DFT results

crystal & symmetry & system & theory & remark & result \\
\hline
GeMg$_{4}$Mn$_{4}$Si$_{3}$ & I4mm, No. 107 & [110] axis strained by +1.5%, remaining dimensions unchanged & rev-vdW-DF2 & not the ground state; doubtful: the result may owe much to the strain of another method's geometry & density of states within about 0.4 eV of the Fermi level 0.592 states/eV per atom; spin polarisation near the Fermi level -15.84 %; largest spin moment on one atom 2.037 μB \\
Au$_{2}$InSb & P1, No. 1 & - & HSE06 hybrid DFT & - & density of states within about 0.4 eV of the Fermi level 0.333 states/eV per atom \\
CoRhSi$_{4}$ & P4/mmm, No. 123 & - & HSEsol & - & density of states within about 0.4 eV of the Fermi level 0.174 states/eV per atom \\
Co$_{3}$Cr & Pm-3m, No. 221 & at the lattice parameters of CrPd$_{3}$ & WC & - & density of states within about 0.4 eV of the Fermi level 1.934 states/eV per atom; spin polarisation near the Fermi level -41.20 %; largest spin moment on one atom 3.151 μB \\
AlGa$_{4}$Ni$_{6}$Tl & I4/mmm, No. 139 & - & vdW-DF2 & - & density of states within about 0.4 eV of the Fermi level 0.429 states/eV per atom \\
Ag2Pd2Ni & P2/m & - & DFT (PBEsol) & - & density of states within about 0.4 eV of the Fermi level 0.934 states/eV per atom; spin polarisation near the Fermi level -37.67 %; highest zone-centre vibration of the computed cell 247.6 cm⁻¹; largest spin moment on one atom 0.646 μB; energy of mixing from Pd4Ni and Ag4Ni in the R-3m structure -11.57 meV/atom \\
Co2AlRu3Cu2 & I4mm & - & DFT-LDA & - & density of states within about 0.4 eV of the Fermi level 1.154 states/eV per atom; spin polarisation near the Fermi level -11.24 %; largest spin moment on one atom 0.961 μB \\
HfNbSe$_{8}$Zr$_{2}$ & C2/m, No. 12 & - & r2SCAN meta-GGA & - & density of states within about 0.4 eV of the Fermi level 0.338 states/eV per atom \\
O$_{8}$PdPtRu$_{2}$ & Immm, No. 71 & - & r2SCAN meta-GGA & - & density of states within about 0.4 eV of the Fermi level 0.578 states/eV per atom \\
V3Co6ZnGa2 & Immm & - & MVS & - & density of states within about 0.4 eV of the Fermi level 0.602 states/eV per atom; spin polarisation near the Fermi level 27.97 %; largest spin moment on one atom 1.143 μB \\
In3Al3P5Bi & P3m1 & - & HSE06 hybrid DFT & - & density of states within about 0.4 eV of the Fermi level 0.102 states/eV per atom \\
Ag$_{2}$Cu$_{2}$P$_{4}$Sr$_{3}$ & P-3m1, No. 164 & - & r2SCAN meta-GGA & - & density of states within about 0.4 eV of the Fermi level 0.383 states/eV per atom \\